DFT results

Q: What does r²SCAN give for Rb2Cu2PuS4 [C2/m]?
A: The Vzz(Rb) is -3.84 ×10²¹ V/m², the (Vxx − Vyy)/Vzz at the Rb site is 0.08, the Rb NQCC (absolute value) is 12.4 MHz, the Rb NQR frequency ν_NQR (highest line) is 6.20 MHz, the Vzz(Cu) is -1.05 ×10²¹ V/m² and the (Vxx − Vyy)/Vzz at the Cu site is 0.60.

Q: What does r²SCAN give for cubic Cr₅InSe₈ [F4̄3m]?
A: The shortest Cr–Se distance is 2.52 Å and the shortest In–Se distance is 2.59 Å.

Task: estimate the r²SCAN result for rhombohedral La₃Sc₂ [R3̄m].
Answer: mean Bader basin volume V_Bader of La 34.8 Å^3 and mean Bader basin volume V_Bader of Sc 27.6 Å^3

Task: estimate the r2SCAN+rVV10 result for orthorhombic C₅H₂Cl₂N₄ [P2₁2₁2₁].
Answer: me* (DOS) 6.0 m0, NC (300 K) 3.7e+20 cm⁻³, energy separation to the next conduction band 0.00 eV, mh* 6.2 m0, hole DOS effective mass 9.6 m0 and effective density of states at the valence band edge at 300 K 7.4e+20 cm⁻³

Q: What does r²SCAN give for the 193Ir Mössbauer spectrum of hexagonal IrScZn [P6̄2m]?
A: The site-averaged isomer shift δIS (rel. to Ir metal) is 1.03 mm/s.

Q: What does r2SCAN+U give for monoclinic MoNa₅O₅ [C2/m]?
A: The energy separation to the next valence band of the same spin is 1.25 eV.

Q: What does r2SCAN+U give for tetragonal Co₂Na₄O₅Rb₂ [P4₂/mnm]?
A: The shear modulus μ is 11.1 GPa, the elastic modulus is 30.9 GPa, the Poisson's ratio σ is 0.39, the density is 3.64 g/cm³, the inverse volume compressibility is 46.8 GPa and the A^U is 8.3.

Task: estimate the r2SCAN+U result for tetragonal CaF₆FeMn [P4₂nm].
Answer: magnetic moment per atom 0.11 Bohr magnetons per atom

Task: estimate the r2SCAN+U result for LiFeBO3 [P1].
Answer: opposite-spin valence band edge below the VBM 0.03 eV and width of the fully spin-polarized energy window above the CBM 0.06 eV

Q: What does r2SCAN+U give for monoclinic FeLaMgO₆Sn [Pc]?
A: The paramagnetic Curie temperature θp is -86 K.

Task: estimate the r²SCAN result for PdCuAg2 [P4/mmm].
Answer: mean Bader basin volume V_Bader of Pd 16.9 Å^3, mean Bader basin volume V_Bader of Cu 12.5 Å^3 and mean Bader basin volume V_Bader of Ag 15.8 Å^3

Task: estimate the r²SCAN result for tetragonal IrRhSn₂Sr [P4/nmm].
Answer: unscreened free-carrier plasma energy ħω_p 3.43 eV, lowest of the three principal unscreened plasma energies 2.18 eV, lowest plasmon energy 12.34 eV, −Re(ε)/Im(ε) at a wavelength of 633 nm 0.46, solar absorptance αs (opaque) 39 % and luminous transmittance T_lum for a 10 nm thin film 34 %

Task: estimate the r²SCAN result for trigonal Ga₂NbTi₃ [P3̄m1].
Answer: shear modulus μ 76.1 GPa, elastic modulus 193 GPa, Poisson's ratio σ 0.27, density 6.46 g/cm³, inverse volume compressibility 137 GPa and A^U 0.04

Task: estimate the r²SCAN result for SrCuF5 [C2/c].
Answer: b-axis hole effective mass 4.6 m0 and mh* normal to the bc plane 13 m0

Q: What does r²SCAN give for tetragonal AlAu₂InPd₂Ti₂ [P4̄m2]?
A: The occupation n_3d per Ti atom is 2.8, the Ti 3d-band center vs. EF (occupied states) is -2.10 eV, the occupation n_4d per Pd atom is 9.3, the Pd 4d-band center vs. EF (occupied states) is -3.54 eV, the occupation n_5d per Au atom is 9.5 and the Au 5d-band center vs. EF (occupied states) is -5.61 eV.

Task: estimate the r²SCAN result for Ta4FeRh [P4/mcc].
Answer: mean combined spin moment of each Fe atom and the polarization it induces 0.78 μB

Q: What does r2SCAN + SOC give for triclinic (NH₄)₂Zn₅(HPO₃)₆·4H₂O [P1̄]?
A: The hole-band spin splitting is 0.00 meV, the valence-band spin-splitting strength αv is 0.00 eV Å, the conduction-band spin splitting is 0.00 meV and the spin-splitting parameter α of the conduction band is 0.00 eV Å.

Task: estimate the r²SCAN result for orthorhombic B₂HfNi₅ [Immm].
Answer: volume-normalised absorption cross-section of a small spherical particle in water over 400–700 nm 15 μm²/μm³ and volume-normalised absorption cross-section of a small spherical particle in water over 700–1350 nm 3.7 μm²/μm³

Task: estimate the r2SCAN shifted to the HSE06 gap result for hexagonal GaI₃O₉ [P6₃].
Answer: threshold energy for direct absorption of 1 per micrometer 4.98 eV, calculated E_onset − Eg 0.07 eV, threshold energy for direct absorption of 10 per micrometer 5.15 eV, α at 589 nm (direct transitions only) 0.00 per μm and ideal PCE at 0.5 μm absorber thickness (direct transitions only) 0.0 %

Q: What does r2SCAN+rVV10 shifted to the HSE06 gap give for triclinic C₇H₇NS₄W [P1̄]?
A: The principal refractive index at 589 nm (47° from b) is 2.23, the refractive index at 589 nm in a direction 41° from the a axis is 2.40 and the 589 nm refractive index for polarization 33° off the c-axis is 2.59.

Task: estimate the r²SCAN result for rhombohedral O₈Ra₃Tc₂ [R3̄m].
Answer: calculated smallest direct band-gap energy Eg,dir 1.56 eV and calculated band gap with SOC 1.48 eV

Task: estimate the r²SCAN result for Sc4Pt2AuZn [R-3m].
Answer: interband ε2 at 3 eV 5.7 and interband ε2 at 5 eV 11

Q: What does r²SCAN give for monoclinic CdLi₂Se₄U [P2/m]?
A: The local magnetic moment on U is 2.00 μB.

Task: estimate the r2SCAN+rVV10 result for Sr2Pd [C2/m].
Answer: mean Bader basin volume V_Bader of Sr 31.8 Å^3 and mean Bader basin volume V_Bader of Pd 43.4 Å^3